Q: What does DFT-PBEsol give for Cd1 Co2 Nd1 [#51]?
A: The magnetic moment per atom is 1.39 μB/atom.